Simulation summary

[TASK] interstitial H near the pseudomorphic Al0.25Ga0.75N/GaN(0001) interface, 2.5 Å into the GaN from interface 2, the N face, (000-1), of GaN against Al0.25Ga0.75N, bonded to 1 N at charge +1, bonded to 3 Ga at charge -1 (remark: one site in one model; a metastable level in HSE06; the same calculation in HSE06 missed its lab check): 0/-1 CTL relative to the GaN VBM = 1.45 eV
[HISS] threefold-coordinated N with a dangling bond (bonded to three Ga) near SiO2/GaN interfaces on polar GaN faces, 1.0 Å into the GaN from interface 2, the N face, (000-1), of GaN against SiO2 (remark: one site in one model; the same calculation in HSE06 failed its lab check on Si and SiC): 0/-1 CTL relative to the GaN VBM = 2.10 eV
[r²SCAN] an N vacancy near the interface of Si3N4 on the polar faces of GaN, 5.3 Å into the amorphous Si3N4 from interface 2, the N face, (000-1), of GaN against Si3N4, at a site bonded to 3 Si (remark: one site in one model; a metastable level in HSE06; the glass itself may hold the carrier; includes a wider rearrangement of the stack; not converged with the cell's size; the same calculation in HSE06 missed its lab check): +3/+2 CTL relative to the GaN VBM = 1.40 eV
[r²SCAN] a Ga vacancy near the interface of Al2O3 on GaN(0001), 4.2 Å into the GaN from interface 2, the N face, (000-1), of GaN against Al2O3, at a site bonded to 4 N (remark: one site in one model; the defect moves or rebonds away from this site; includes a wider rearrangement of the stack; not converged with the cell's size; the same calculation in HSE06 missed its lab check): +3/0 CTL relative to the GaN VBM = 0.31 eV